According to HSEsol, V₃Cu₂ in I4/mmm has a density of states within about 0.2 eV of the Fermi level of 0.511 states/eV per atom.

At the MACE-MPA-0 (machine-learned potential) level, YBiO₂Se in Cmcm shows a formation energy of -2.12 eV per atom.

According to HSE06+D3, Bi₂H₂ClI₃ in P3m1 has a lowest optical phonon at the zone centre (negative if imaginary) of -147.3 cm⁻¹.

At the DFT (PBEsol) level, ordered SrBr₀.₂₅Cl₁.₇₅ in Pm shows a mean electron effective mass of 0.39 electron masses.

According to HSE06 hybrid DFT, Sn₇S₅SeTe in R3m (cell parameters taken from Pb₇S₅SeTe) has a computed smallest direct gap of 0.515 eV.

According to DFT (PBEsol), SnSi3O8 in P3 has a mean electron effective mass of 0.75 electron masses.

According to DFT-LDA, KBiW2O8 in I-4 has a hole mass (harmonic mean over directions) of 2.629 m_e.

At the SevenNet-l3i5+D3(BJ) (machine-learned potential) level, PtN₂O₂ in R-3m (3 GPa) shows a volume of 14.2 Å³ per atom.

According to DFT (PBEsol), Mg₄LaAl₃ in P4/mmm has a density of states within about 0.2 eV of the Fermi level of 0.390 states/eV per atom, a shear modulus (Hill average) of 28.43 GPa, a Young's modulus (Hill average) of 71.56 GPa, an elastic constant C11 of 77.36 GPa, an elastic constant C12 of 37.81 GPa and an elastic constant C13 of 32.65 GPa.

According to HSEsol, Ba₂OsInO₆ in Fm-3m (remark: not the ground state) has a computed band gap of 2.10 eV.

At the PET-OMat-S+D3(BJ) (machine-learned potential) level, chalcopyrite MgSiAs₂ (-1% (110) biaxial strain) shows an energy relative to the unstrained cell of 1.058 meV/atom and a mean in-plane stress, positive in tension of -0.733 GPa.

According to MACE-MPA-0 (machine-learned potential), MnAl in Pm-3m has a volume of 13.1 Å³ per atom.

According to DFT (PBEsol), CdZnSSe in P3m1 (-2.4% (0001) biaxial strain) (remark: without LO-TO splitting) has a highest zone-center phonon frequency of 338 cm⁻¹.

At the DFT-LDA level, AgGaTeS in I2₁2₁2₁ (remark: doubtful) shows a hole mass (harmonic mean over directions) of 0.158 m_e.

At the DFT (PBEsol) level, CaSc₂TiO₆ in R-3 (cell parameters taken from CaSc₂HfO₆) shows a static dielectric constant of 35.3.

According to SevenNet-l3i5 (machine-learned potential), CuAgZnSnS4 in I-4 has a highest zone-centre vibration of the computed cell of 304.6 cm⁻¹ and an energy of mixing from Cu2ZnSnS4 and Ag2ZnSnS4 in the I-4 structure of 12.55 meV/atom.

According to DFT (PBEsol), BaCaB2O5 in C2 has a lowest optical phonon at the zone centre (negative if imaginary) of -34.97 cm⁻¹, a mean electronic relative permittivity of 3.102 and a long-wavelength refractive index (mean over directions) of 1.761.

According to DFT-LDA, Cs₂SeN₂ in R-3m has a mean electron effective mass of 0.81 electron masses.

According to DFT-LDA, VSi in P2₁3 (remark: doubtful: it includes the strain energy of another functional's geometry) has a formation energy of -0.50 eV per atom.

According to MACE-MPA-0 (machine-learned potential), Ta₃Ni in P4/mmm has a lowest optical phonon at the zone centre (negative if imaginary) of 53.91 cm⁻¹.

At the DFT (PBEsol) level, WNi6Sn in P4/mmm (remark: without LO-TO splitting) shows a highest zone-center phonon frequency of 267 cm⁻¹.

According to HSE06 hybrid DFT, PbRuTeO₆ in P312 (+2% (0001) biaxial strain) has a lattice constant a of 5.339 Å, a lattice constant c of 5.304 Å, a density of 6.746 g/cm³, a mean distance to the nearest neighbour of 2.024 Å, a shortest distance from Te to its first shell of neighbours of 1.946 Å and a longest distance from Te to its first shell of neighbours of 1.946 Å.

According to HSE06 hybrid DFT, Ta2O5 in Cmmm (+1.2% biaxial strain in the (100) plane) has a lattice constant a of 3.804 Å, a lattice constant b of 13.18 Å, a lattice constant c of 3.896 Å, a density of 7.516 g/cm³, a mean distance to the nearest neighbour of 1.939 Å and a shortest distance from O to its first shell of neighbours of 1.905 Å. Experiment gives unstrained Ta2O5 (phase not stated) a density of 8.2 g/cm³ (printed as specific gravity).

According to HISS, Pb₅SnS₅Te in P3m1 has a volume of 28.9 Å³ per atom.